{"compound": "bare Mo(110)", "system": "band of the up-and-down vibration of H bonded to three Mo (mixed with the in-plane vibration of H bonded to three Mo; one mode per cell) at the reacting site before the step OMe* + H* → MeOH (earlier: MeOH dissociates at a bond to H), 1.1 nm² cell", "method": "r2SCAN+rVV10", "remark": "such values missed their lab check in r2SCAN+rVV10", "harmonic wavenumber [cm-1]": 1150, "harmonic wavenumber with D in place of H [cm-1]": 814}
{"compound": "hydroxylated (101) face of α-cristobalite SiO₂ with 4.9 OH nm⁻² present as single silanols", "system": "band of the antisymmetric N-C stretch of CH3 bonded to N (mixed with the rock of CH3 bonded to N; the lower in wavenumber of 2 such; one mode per cell) at the reacting site after the step O-SiMe3* + ZrCp(NMe2)3 → O-Zr(C5H5)(NMe2)2* + SiMe3(NMe2) (earlier: SiMe3(NMe2) binds at O-H and loses NMe2 as HNMe2), 1.6 nm² cell", "method": "r2SCAN+rVV10", "remark": "such values missed their lab check in r2SCAN+rVV10; the product may have lower forms", "harmonic wavenumber [cm-1]": 1133}
{"compound": "clean Ru(0001)", "system": "band of the C-H stretch of CH3 bonded to Ru and Si (the higher in wavenumber of 2 such; 2 modes per cell) at the reacting site after the step SiHMe3 → SiMe3* + H*, 1.0 nm² cell", "method": "rev-vdW-DF2", "remark": "such values missed their lab check in r2SCAN+rVV10; the product may have lower forms", "harmonic wavenumber (intensity-weighted mean) [cm-1]": 2936}
{"compound": "β-Si₃N₄(0001) with 6.0 OH/nm² and 6.0 NH/nm²", "system": "band of the Si-O stretch of OH bonded to Si (3 modes per cell) at the reacting site before the step O-H* + HfCl4 → O-HfCl3* + HCl, 1.5 nm² cell", "method": "HSE06-D3(BJ)", "remark": "such values missed their lab check in r2SCAN+rVV10", "harmonic wavenumber (intensity-weighted mean) [cm-1]": 920}
{"compound": "H-terminated Si(100)-(2×1) (one H per dimer atom)", "system": "band of the C-H stretch of CH bonded to two C (5 modes per cell) at the reacting site after the step Si-H* + SiPh(OMe)3 → Si-SiPh(OMe)2* + MeOH, 1.2 nm² cell", "method": "r2SCAN+rVV10", "remark": "the product may have lower forms", "harmonic wavenumber (intensity-weighted mean) [cm-1]": 3165, "anharmonic wavenumber (Morse estimate) [cm-1]": 3038, "harmonic wavenumber with D in place of H [cm-1]": 2344}
{"compound": "hydroxylated (1̄11)-oriented monoclinic HfO₂ surface with 2.3 × 10¹⁴ terminal and 2.3 × 10¹⁴ bridging OH per cm²", "system": "band of the antisymmetric Hf-O stretch of OH bonded to two Hf (one mode per cell) at the reacting site after the step O-H* + HfI4 → O-HfI3* + HI, 1.3 nm² cell", "method": "rev-vdW-DF2", "remark": "such values missed their lab check in r2SCAN+rVV10; the product may have lower forms; less sure, as it couples to atoms that were held", "harmonic wavenumber [cm-1]": 447}